At the r2SCAN level, a regular Si-N bond near the interface of Si3N4 on the polar faces of Al0.25Ga0.75N (1.1 Å into the amorphous Si3N4 from interface 2, the N face, (000-1), of Al0.25Ga0.75N against Si3N4, total charge 0, reaction: Si-N + H2O → Si-OH + H-N) (remark: one path at one site in one model; the bonds that change differ from those named; an end point may not be fully relaxed; may include a change elsewhere in the stack; more than one step, with one saddle converged; not checked against measurements) shows a forward activation energy of 1.93 eV.

At the r²SCAN+rVV10 level, an O vacancy near the interface of amorphous SiO2 on rutile SnO2(101) (1.9 Å into the rutile SnO2 from interface 1, total charge 0, reaction: the O vacancy + H2 → 2 H on its cations) (remark: one path at one site in one model; the H2 is bound to the site; not checked against measurements) shows a forward activation energy of 0.13 eV, an E<sub>a</sub>,rev of 1.49 eV and a reaction energy of -1.37 eV.

According to HSE06, vacant O site near the boundary between non-crystalline HfO<sub>2</sub> and non-crystalline SiO<sub>2</sub> (1.3 Å into the amorphous HfO2 from interface 2, total charge +1, reaction: H in the O vacancy → the vacancy + H on a nearby anion) (remark: one path at one site in one model; not checked against measurements) has a forward activation energy of 2.88 eV, an E<sub>a</sub>,rev of 0.25 eV and a reaction energy of 2.63 eV.

According to HSE06, a regular Si-O bond in the near-interface region of SiO<sub>2</sub> on the polar surfaces of Al<sub>0.25</sub>Ga<sub>0.75</sub>N (1.6 Å into the amorphous SiO2 from interface 1, the metal face, (0001), of Al0.25Ga0.75N against SiO2, total charge 0, reaction: Si-O + HF → Si-F + H-O) (remark: one path at one site in one model; may include a change elsewhere in the stack; not checked against measurements) has a forward activation energy of 1.59 eV, an E<sub>a</sub>,rev of 2.81 eV and a reaction energy of -1.22 eV.

According to HISS, a trivalent carbon defect bonded to three silicon atoms near the interface of SiO<sub>2</sub> on the polar faces of 4H-SiC (0.8 Å into the 4H-SiC from interface 2, the C face, (000-1), of 4H-SiC against SiO2, total charge 0, reaction: C-H → bare C + H in a nearby bond) (remark: one path at one site in one model; the same calculation in HSE06 missed its lab check) has a forward activation energy of 4.03 eV, an E<sub>a</sub>,rev of 0.34 eV and a reaction energy of 3.69 eV.

According to r2SCAN, oxygen vacancy (V_O) in the vicinity of the Al<sub>2</sub>O<sub>3</sub>/GaN(0001) interface (1.1 Å into the amorphous Al2O3 from interface 1, the Ga face, (0001), of GaN against Al2O3, total charge +2, reaction: H in the O vacancy + H on a nearby anion → the vacancy + H2) (remark: one path at one site in one model; not checked against measurements) has a forward activation energy of 0.55 eV, an E<sub>a</sub>,rev of 0.37 eV and a reaction energy of 0.18 eV.

At the RPBE level, a regular Ga-O bond in the near-interface region of Al<sub>2</sub>O<sub>3</sub> on the (0001) surface of Al<sub>0.25</sub>Ga<sub>0.75</sub>N (0.1 Å into the amorphous Al2O3 from interface 1, the Ga face, (0001), of Al0.25Ga0.75N against Al2O3, total charge 0, reaction: Ga-O + H2 → Ga-H + H-O) (remark: one path at one site in one model; not checked against measurements) shows a forward activation energy of 1.15 eV, an E<sub>a</sub>,rev of 0.50 eV and a reaction energy of 0.64 eV.

According to RPBE, a regular Si-O bond near the interface of HfO2/nitrided SiO2 on Si(001) (1.4 Å into the amorphous SiO2 from interface 2, the first interface of SiO2 with HfO2, total charge 0, reaction: among the atoms of Si-O + a free H atom, a step that breaks Hf-O and Hf-O and forms Hf-O, Hf-O, Hf-O and O-H) (remark: one path at one site in one model; a more direct path may be much lower; the path may cross electronic states; may include a change elsewhere in the stack; not checked against measurements) has a forward activation energy of 0.84 eV.

At the r2SCAN level, a threefold-coordinated As with a dangling bond (bonded to one Al, one Ga and one In) near the interface of Al₂O₃ on As-terminated (001) In₀.₅Ga₀.₅As (1.0 Å into the In0.5Ga0.5As from interface 2, the lower As-terminated (001) face of In0.5Ga0.5As against Al2O3, total charge -1, reaction: As-H → bare As + H in a nearby bond) (remark: one path at one site in one model; the bonds that change differ from those named; not checked against measurements) shows a forward activation energy of 0.89 eV, an E<sub>a</sub>,rev of 0.83 eV and a reaction energy of 0.06 eV.

At the r2SCAN level, a regular Ga-O bond near the interface of HfO2 on GaN(0001) (0.0 Å into the GaN from interface 1, the Ga face, (0001), of GaN against HfO2, total charge 0, reaction: among the atoms of Ga-O + H2, a step that breaks O-Hf, O-Hf, Hf-O, Hf-O, Hf-H, Hf-O, O-Hf and H-H and forms O-H, O-Hf, Hf-O, O-Hf, Hf-O, Hf-O, Hf-H and Hf-O) (remark: one path at one site in one model; a more direct path may be much lower; may include a change elsewhere in the stack; the top is that of the reactants' approach, before the bond breaks; not checked against measurements) shows a forward activation energy of 0.07 eV and an E<sub>a</sub>,rev of 0.17 eV.

At the HISS level, dangling bond on a germanium atom with two Ge and one O nearest neighbors, in the vicinity of the HfO<sub>2</sub>/Ge(001) interface (0.4 Å into the Ge from interface 2, the lower (001) face of Ge against HfO2, total charge +1, reaction: Ge-H → bare Ge + H in a nearby bond) (remark: one path at one site in one model; a route with other bond changes is lower; more than one step, with one saddle converged; a carrier stays in the bands, so the reacting atoms have another charge; not checked against measurements) shows a forward activation energy of 2.00 eV and an E<sub>a</sub>,rev of 0.60 eV.

According to r2SCAN, a regular Hf-O bond near the interface of HfO<sub>2</sub> on Si(001) (1.7 Å into the amorphous HfO2 from interface 1, the upper (001) face of Si against HfO2, total charge 0, reaction: Hf-O + NH3 → Hf-NH2 + H-O) (remark: one path at one site in one model; the bonds that change differ from those named; not checked against measurements) has a forward activation energy of 1.50 eV, an E<sub>a</sub>,rev of 0.47 eV and a reaction energy of 1.03 eV.

At the r²SCAN+rVV10 level, a regular Al–O bond near the a-Al<sub>2</sub>O<sub>3</sub>/SnO(001) interface (0.4 Å into the amorphous Al2O3 from interface 1, total charge 0, reaction: Al-O + H2 → Al-H + H-O) (remark: one path at one site in one model; an end point may not be fully relaxed; may include a change elsewhere in the stack; not checked against measurements) shows a forward activation energy of 0.31 eV.

At the RPBE level, an As dangling bond (backed by two Ga) near the interface of Al2O3 on As-terminated GaAs(001) (0.7 Å into the GaAs from interface 1, the upper As-terminated (001) face of GaAs against Al2O3, total charge 0, reaction: As-H + H′2 → As-H′ + HH′) (remark: one path at one site in one model; an end point may not be fully relaxed; more than one step, with one saddle converged; not checked against measurements) shows a forward activation energy of 0.74 eV.

According to HISS, a Si dangling bond (backed by two Ge and one O) near the interface of HfO2/SiO2 on Si0.75Ge0.25(001) strained to Si (0.4 Å into the Si0.75Ge0.25 from interface 4, the lower (001) face of Si0.75Ge0.25 against SiO2, total charge 0, reaction: Si• + HF → Si-F + H) (remark: one path at one site in one model; the molecule starts bonded to another atom; the released atom ends up bonded, not free; an end point may not be fully relaxed; more than one step, with one saddle converged; the path dips below its start; not checked against measurements) has a forward activation energy of 1.63 eV.

At the r2SCAN level, an O vacancy near the interface of SiO2 on Si(110) (2.6 Å into the amorphous SiO2 from interface 1, total charge 0, reaction: Si-Si + H2 → Si-H + H-Si) (remark: one path at one site in one model; may include a change elsewhere in the stack; not checked against measurements) shows a forward activation energy of 2.16 eV, an E<sub>a</sub>,rev of 2.93 eV and a reaction energy of -0.77 eV.